Formula; Space group; System; Theory; Remark; Result
CaSc2NbO6; R32; -; DFT-PBEsol; -; density of states within about 0.2 eV of the Fermi energy 0.431 states/eV per atom
TiNiSi4; R-3m; -; DFT-PBE; doubtful: it includes the strain energy of another functional's geometry; E_f -0.3 eV/atom
WTiS2Se2; P3m1; -; GFN1-xTB (tight binding); doubtful: it relaxed to a cell whose proportions differ from the given one's by over 8%; "density of states within about 0.2 eV of the Fermi energy 0.699 states/eV per atom; isotropic shear modulus μ (Hill approximation) 20.49 GPa; modulus of elasticity (Hill average) 54.77 GPa; elastic stiffness c11 147.3 GPa; elastic stiffness c12 38.05 GPa; elastic stiffness c13 17.09 GPa"
TaNbO5; Cm; -; HSE06@PBE; -; computed bandgap 4.7 eV
HfNiGe; F-43m; +2% biaxial strain in the (001) plane; MACE-MPA-0+D3(BJ) (machine-learned potential); -; average volume per atom 17 Å3/atom
ScInN2; P4/mmm; -; DFT-PBE; doubtful; mh* (harmonic average over directions) 0.538 mₑ
InGa2Al2As5; Cm; +2% uniaxial strain along [010]; DFT (LDA); -; mh* (harmonic average over directions) 0.066 mₑ
Zn4SSe2Te; P3m1; +1.6% biaxial strain in the (0001) plane; DFT (r2SCAN); -; average volume per atom 24 Å3/atom